We ran r2SCAN on Ni3Ti2 (C2/m, no. 12) and found that its density of states within about 0.4 eV of the Fermi level is 0.804 states/eV per atom. When GaAl3Ir4Ba8 (R3m, no. 160) is calculated with HSE12s, the density of states within about 0.4 eV of the Fermi level is 0.822 states/eV per atom and the energy of mixing from Ba2IrAl and Ba2IrGa in the R3m structure is -0.282 meV/atom. When Rb substituting for K in AuK2Br4 (P4/mmm, no. 123) (1 out of 8) is calculated with WC, the density of states within about 0.4 eV of the Fermi level is 0.313 states/eV per atom. When La substituting for Sr (site 2 of 2) in Sr2ZnAl3 (Cm) (1 in 8) is calculated with optB88-vdW, the density of states within about 0.4 eV of the Fermi level is 0.419 states/eV per atom. We ran PBEsol on NiPtCoFe (I-4m2, no. 119) and found that its density of states within about 0.4 eV of the Fermi level is 0.978 states/eV per atom, its spin polarisation near the Fermi level is -41.72 % and its largest spin moment on one atom is 2.833 μB. When Cu substituting for Zn in Mg3Zn2 (C2/m) (1 in 12) is calculated with HISS, the density of states within about 0.4 eV of the Fermi level is 0.256 states/eV per atom. We ran HSE12s on a neutral Se vacancy (site 2 of 2) in Y8PSe4S3 (R-3m) (32-atom cell) and found that its density of states within about 0.4 eV of the Fermi level is 0.336 states/eV per atom. We ran LDA on a neutral Ga-on-Si antisite (4-fold site) in Al4GaBa2Si3 (P-4m2, no. 115) (40-atom supercell) (remark: doubtful) and found that its density of states within about 0.4 eV of the Fermi level is 0.336 states/eV per atom. We ran r2SCAN on Cd substituting for Au (next to 10 Au and 2 Sc) in ScAu5 (P-62m) (1 in 30) and found that its density of states within about 0.4 eV of the Fermi level is 0.487 states/eV per atom. When Sb substituting for S in Hf3SSe3Te2 (P3m1, no. 156) (1 out of 4) is calculated with rVV10, the density of states within about 0.4 eV of the Fermi level is 0.244 states/eV per atom. When a neutral Si-on-Ge antisite (site 1 of 3) in Ge3Si6C (Imm2, no. 44) (50-atom supercell) is calculated with LDA, the density of states within about 0.4 eV of the Fermi level is 0.070 states/eV per atom. When TaCuGe2 (P4/nmm) is calculated with r2SCAN, the density of states within about 0.4 eV of the Fermi level is 0.248 states/eV per atom. When In2Pd9Y (P4/mmm, no. 123) is calculated with r²SCAN+SOC, the density of states within about 0.4 eV of the Fermi level is 0.649 states/eV per atom. When Au substituting for Pd (site 2 of 4) in BiCu2Pd9 (P4/mmm, no. 123) (1 out of 18) is calculated with rev-vdW-DF2, the density of states within about 0.4 eV of the Fermi level is 0.824 states/eV per atom. We ran r2SCAN on Ni4Co2Ru5Fe3 (Amm2, no. 38) and found that its density of states within about 0.4 eV of the Fermi level is 1.128 states/eV per atom, its spin polarisation near the Fermi level is -6.87 % and its largest spin moment on one atom is 3.031 μB. We ran HSE06 on a neutral Zn-on-Pd antisite (next to 8 Pd and 4 Zn) in Zn2Pd8As (Immm, no. 71) (33-atom supercell) and found that its density of states within about 0.4 eV of the Fermi level is 0.265 states/eV per atom.